Calculated properties

Calculations on the Vac_{Pd} (q = 0) defect (next to 8 Pd and 4 Sb) in VPd₆Sb in P4/mmm, no. 123 (supercell size: 32 atoms) with hybrid DFT (HSE06) yield a density of states within about 0.4 eV of the Fermi level of 0.359 states/eV per atom, a spin polarisation near the Fermi level of 27.57 %, a net spin moment of the cell of 8.097 μB and a largest spin moment on one atom of 2.019 μB.